[LDA (VWN)] tetragonal BeZnS2 (I-42d): calculated energy gap = 3.0 eV